{"compound": "interstitial H at the Σ3 (111)[1-10] symmetric tilt grain boundary in diamond-cubic Si", "system": "charge number -1, interfacial solute concentration of one atom per 1.16 nm^2", "method": "DD-PBE0", "remark": "not checked against measurements; no finite-size charge correction", "solute trapping energy at the most stable trap site relative to an interstitial site in bulk Si, negative if trapped [eV]": -0.17}